| Compound | Case | Method | Remark | Result |
|---|---|---|---|---|
| Si(100)-(2×1) passivated with one H per dimer atom (two per dimer) | etch step (*O)(*Si)(*SiH)SiF + HF(g) → (*O)(*Si)SiF2 + *SiH2 (HF breaking the Si-Si dimer bond; O inserted in one of its back bonds), surface area of 1.18 nm² per cell | RPBE//r2SCAN+rVV10 | r2SCAN+rVV10 missed its lab check on barriers | energy barrier from the adsorbed state 1.46 eV; saddle-point energy relative to the separated reactants 1.40 eV; energy barrier for the back reaction 2.72 eV |
| SiO₂(101) surface (α-cristobalite) bearing 4.9 OH/nm² as single silanols | reaction O-SiH2(NHtBu)* → O-SiH2(NH2)* + Me2C=CH2 (alkene elimination; following O-H* + SiH2(NHtBu)2 → O-SiH2(NHtBu)* + tBuNH2; the grafted Si is bonded to one O of the surface), A = 1.63 nm² per surface cell | ωB97M-V//r2SCAN+rVV10 | not checked against measurements | E_a 2.16 eV; energy barrier of the reverse surface reaction, from adsorbed products 1.59 eV |